## H2O2-induced oxidation in water of the Ga–As linkage in a Ga(OH)2(H2O)–AsH2 cluster representing GaAs, 1 further explicit water, etchant at 1 mol/L, a second alternative to the lowest path found, multistep oxidation
ωB97M-V/SMD//B3LYP-D4 results
remark: this method missed its lab check; probably too high, as this functional overestimates saddles with a long O-O bond; the metal has fewer neighbors than in many solids, so may react far more easily than its film; the metal may hold too few waters; ωB97M-V's barriers on metals are below measured ones
overall free-energy barrier ΔG‡ (25 °C, largest climb from the reactants or any earlier minimum): 119.7 kJ mol⁻¹

## InGaZnO4 in a low-density amorphous state at 5.24 g/cm³, In atom (neighbours O at 2.10, 2.21, 2.27, 2.27, 2.27 and 2.43 Å; H at 2.31 Å; nearest metal Zn at 3.01 Å; 2.31 Å from the defect) at an O vacancy with one H 4.1 Å away (charge 0; as H on metal; the missing O was bonded to 2 In and 1 Zn; the metals nearest to the vacant site are In at 1.8 Å, In at 1.9 Å, Zn at 2.2 Å, Zn at 2.5 Å and In at 3.5 Å)
LAK on r2SCAN geometries results
remark: not checked against measurements; a learned potential made the glass; the isotropic part lacks core polarization; this form is never the stable one in HSE06
¹¹⁵In hyperfine tensor average (A_xx + A_yy + A_zz)/3: 149 MHz
¹¹⁵In HFCC (smallest-magnitude principal component): 146 MHz
A_mid(¹¹⁵In) (hyperfine principal value of intermediate magnitude): 146 MHz
largest-magnitude eigenvalue of the In-115 hyperfine matrix: 156 MHz

## N2H4 on Rh(111) with 9.9 preadsorbed CO per nm², 1.01 nm² cell
RPBE//rev-vdW-DF2 results
remark: the same calculation in rev-vdW-DF2 missed its lab check on clean surfaces
adsorption energy ΔE_ads (exothermic negative): -0.43 eV
change in adsorption energy relative to the clean surface (positive = weaker binding): 0.17 eV

## hydroxylated monoclinic HfO2(-111), with 2.3 terminal OH, 2.3 bridging OH and 2.3 H2O per nm², one impact of a neutral 50 eV Ar atom, incident along the normal, aimed at a point 0.1 Å from the highest Hf atom, on a line that passes 1.78 Å from O 1.0 Å below the top and 0.10 Å from Hf 2.1 Å below the top, slab at 0 K, depths below the host's highest atom, negative above it
r2SCAN molecular dynamics results
remark: the pseudopotentials make the closest collision's repulsion too high; the total energy wasn't well conserved; one trajectory, not a mean
projectile kinetic energy at 26.8 fs: 11.91 eV
projectile kinetic energy at 34.1 fs: 20.86 eV
projectile kinetic energy at 40.6 fs: 21.24 eV
projectile kinetic energy at 47 fs: 21.30 eV
projectile kinetic energy at 53.4 fs: 21.28 eV

## amorphous Ga2O3, O atom (neighbours Ga at 1.83 Å (which has 4 O), Ga at 1.85 Å (5 O), Ga at 1.89 Å (5 O)), defect-free, quenched sample 7, 1 eV broadening, energy scale calibrated to ZnO's measured peak
r2SCAN with half a core hole results
remark: such values missed their lab check; a learned potential made the glass
O K-edge XANES onset energy at σ = 0.25 Mb: 533.11 eV
intensity-weighted mean energy of the O K-edge absorption (528–548 eV): 539.99 eV
energy position of peak 1 of 4 in the O K-edge X-ray absorption near-edge structure: 534.4 eV
O K-edge absorption peak energy (2nd of 4 peaks): 537.2 eV
E_peak (O K-edge absorption, peak 3 of 4): 542.1 eV
location of the 4th of 4 maxima in the O K-edge absorption cross-section: 546.8 eV

## bare bixbyite Y2O3(111), reaction Y(dmae)3* + 3 H* (on O) → Y vacancy holding 3 H + Y(dmae)3(g) (dmae = 2-dimethylaminoethoxide) at a top Y atom (originally bonded to 5 O), 1.94 nm² cell
r2SCAN+rVV10 results
remark: not checked against measurements; a state may be metastable
etch product desorption energy: 6.82 eV

## amorphous indium gallium oxide with an atomic In:Ga ratio of 1:2, O atom (bonded to 3 In and 1 Ga; to 2 In and 1 Ga without the defect; 2.75 Å from the defect) at interstitial H (charge -1; as H on metal; nearest metals Ga at 1.7 Å, In at 1.9 Å, Ga at 3.0 Å, Ga at 3.3 Å and In at 3.3 Å)
DFT (r2SCAN) results
remark: not checked against measurements; a learned potential made the glass; usually not the lowest form at this charge; without the cell's charged background, about 0.2 eV higher per unit of positive charge; with the core hole its sign may differ
O 1s BE shift (initial state only) vs. mean O BE of the defect-free film: 0.03 eV
O 1s binding energy shift in the initial-state approximation, relative to the same atom without the defect: -0.01 eV

## MoBr4* → MoBr3* + Br* on Mo(110) precovered with 14.3 Al/nm², 1.12 nm² cell
harmonic transition-state theory on rev-vdW-DF2 results
remark: this method missed its lab check on clean surfaces' barriers; it may split as it lands; may be too fast, as any rise to the separated fragments isn't counted
log10 of the forward rate coefficient in s⁻¹ at 200 °C: 10.6
log10 of the forward rate coefficient in s⁻¹ at 300 °C: 11.0
log10 of the forward rate coefficient in s⁻¹ at 400 °C: 11.2

## bond scission in Si3H8* giving SiH3SiHSiH3* + H* on Si-terminated tetragonal WSi2(112) after adsorption of an additional 14.5 Si atoms nm⁻², 1.24 nm² cell
harmonic transition-state theory on optB88-vdW//rev-vdW-DF2 results
remark: the same calculation in rev-vdW-DF2 missed its lab check on clean surfaces' barriers; the surface itself rearranges; the layer rearranges into a lower form than its reference; an adsorbed state may be short-lived; the search may have missed a lower arrangement of the layer
log10 of the forward rate coefficient in s⁻¹ at 200 °C: 8.4
log10 of the forward rate coefficient in s⁻¹ at 300 °C: 9.0
log10 of the forward rate coefficient in s⁻¹ at 400 °C: 9.5

## gas-phase ion-pair formation e⁻ + Rh(NMe2)3 → Rh(NMe2)2⁻ + NMe2⁺ (rearranged) + e⁻
PBE0-D3(BJ)//ωB97X-D3(BJ) results
remark: not checked against measurements; a ground state's spin is unsure
thermochemical threshold at 0 K: 7.33 eV

## bare Al(111), O atom (in C6MoO5; bonded to C; one of 5 alike) of reacted Mo(CO)6 (split into C6MoO5 (on Al) and O (on Al)), coverage 0.91 per nm²
r2SCAN ΔSCF on r2SCAN+rVV10 geometries results
remark: its lab check passed, but had no case like this; other products may be lower
E_B(O 1s) (E_F = 0, calibrated to one experimental line): 532.79 eV

## interstitial O at the coincidence interface of IrAl(110) with O-terminated α-quartz SiO2(0001), one solute atom per 1.27 nm², matched at 10:6 surface cells, rotated by 0°, SiO2 strained by 1.4% and -0.6%
DFT (PBEsol) results
remark: not checked against measurements; an idealized interface, with no sites tried inside the SiO2; the partner has distorted; may depend strongly on the coverage
energy of the solute at its most stable segregation site minus that at an interstitial site in bulk IrAl: -3.61 eV

## As on Ga's site near the interface of pseudomorphic In0.5Ga0.5As on InP(001), 5.2 Å into the In0.5Ga0.5As from interface 1, at a site bonded to 4 As
DFT (r2SCAN) results
remark: one site in one model; shallow levels aren't counted
charge state stable throughout the band gap of In0.5Ga0.5As: 1 e

## Nb(110) with 0.8 F per nm² on its terrace, etch step *NbF4 + *F → NbF5(g) (the Nb is an adatom, and takes F from the terrace), 1.23 nm² cell
RPBE//r2SCAN+rVV10 results
remark: not checked against measurements; the product is barely a minimum
reaction energy with the products still adsorbed: 0.90 eV
energy to desorb the gaseous product: 1.06 eV

## HfZrO4 (HZO) in Pc, La_{Zr}–Si_{Hf} pair, polar orthorhombic phase, Hf and Zr in alternate (001) planes, charge 0, spin 1/2, about C1 symmetry, nucleus: La with 8 O at 2.31 to 2.72 Å, part of the defect, 4.41 Å from the atom with the most spin
hybrid DFT (HSE06) results
remark: a lower, rearranged state exists; the isotropic part lacks core polarization
smallest-magnitude principal value of the ¹³⁹La hyperfine tensor: -0.04 MHz
intermediate-magnitude principal value of the HFC tensor A(¹³⁹La): -0.62 MHz
largest-magnitude principal value of the ¹³⁹La hyperfine tensor: -0.85 MHz

## interstitial hydrogen near the interfaces of Si3N4 with the two polar faces of GaN, 3.7 Å into the GaN from interface 1, the Ga face, (0001), of GaN against Si3N4, bonded to 1 N at charge +1, bonded to 2 Ga at charge -1
TASK results
remark: one site in one model; shallow levels aren't counted; its depth differs with its charge
stable charge state at the VBM of GaN: 1 e
charge state with the lowest formation energy for E_F at the CBM of GaN: -1 e

## solid Cr(C10H12O)(CO)3 (C10H12O has SMILES OC1CCCc2ccccc21), molecular crystal, space group P21/c, 8 formula units per primitive cell
r2SCAN-D4//rev-vdW-DF2 results
remark: the same calculation in rev-vdW-DF2 missed its lab check on differences between like compounds
vibrationless sublimation energy Δ_subE at 0 K: 125.5 kJ mol⁻¹
subl. enthalpy (298 K, ΔE_static − 2RT approximation): 120.5 kJ mol⁻¹
D4 vdW part of the vibrationless sublimation energy: 62.4 kJ mol⁻¹

## single ZrS2 sheet on a polar monolayer Al2Se3 substrate of the α-In2Se3 structure type, 1×1 on 1×1 cells, the polar layer strained to fit, the polar layer's dipole towards ZrS2, which lies on its fourfold side
r2SCAN+rVV10 results
remark: not checked against measurements; rough, as the gap is nearly or fully closed
interlayer binding energy: 17.15 meV Å⁻²
interlayer spacing d (between the facing atomic planes): 3.150 Å
electrostatic potential step ΔV (upper minus lower vacuum): 1.359 V
transferred electron density Δn from the polar layer to ZrS2: 15.45 ×10¹² cm⁻²

## non-crystalline In–Ga–Zn oxide with [In]:[Ga]:[Zn] = 3:2:1, O atom (bonded to 1 In and 2 Ga; 3.44 Å from the defect) at interstitial H (charge +1; as a hydroxyl; nearest metals In at 2.5 Å, Zn at 2.5 Å, Zn at 2.8 Å, In at 2.9 Å and In at 3.0 Å)
LAK on r2SCAN geometries results
remark: such values missed their lab check; a learned potential made the glass
¹⁷O C_Q: 5.06 MHz

## gaseous Ta(CH2)(CH3)2Cl2
ωB97M-V//ωB97X-D3(BJ) results
spin multiplicity of the ground state: 2

## In diffusion along the coincidence interface of Rh(111) with O-terminated α-quartz SiO2(0001), matched at 13:4 surface cells, rotated by 13.9°, SiO2 strained by -1.5% and -1.5%
RPBE results
remark: the same calculation in r2SCAN missed its lab check; an idealized interface
migration energy of the substitutional indium–rhodium vacancy complex along [-101]: 2.54 eV
migration energy of the substitutional indium–rhodium vacancy complex along [1-21]: 2.54 eV

## gas-phase reaction Hf(OH)2I2 + H2O → Hf(OH)3I + HI
ωB97X-D3(BJ) results
distance between the newly bonded Hf and O atoms in the first product: 1.91 Å
first-product Mayer bond order for the newly created Hf–O bond: 1.06
Hirshfeld partial charge on the Hf atom of the first product: 0.78 e
d(H–I) of the new bond in the second product: 1.61 Å
BO_Mayer(H–I) of the new bond in product 2: 0.99

## zinc blende ZnS in F-43m, Vac_{S} center, charge 0, atom: Zn with 3 S at 2.39 to 2.45 Å and 2 Zn at 2.89 Å, 1.8 Å from the defect
DFT (r2SCAN) results
remark: the vacancy's electrons may be shared out unevenly
ground-state partial charge on zinc from Bader analysis: 0.64 e
Zn Bader charge variation ΔQ with respect to the perfect lattice: -0.30 e

## pristine anatase TiO2(101), surface Ti atom (bonded to 5 O, and to O of the adsorbate; 0.7 Å below the adsorbate-free surface's top heavy atom; one of 3 alike) beside the adsorbed product of the step Ti(OiPr)4 → Ti(OiPr)3* + OiPr*, coverage 0.86 per nm²
HSE06 ΔSCF on r2SCAN+rVV10 geometries results
remark: its lab check passed, but had no case like this; its calibration, in a metal, may not carry over; the product may have lower forms; less sure for a transition metal in a compound
binding energy E_b of the titanium 2p3/2 level with respect to the vacuum level of the surface without adsorbates (calibrated to one measured line): 463.63 eV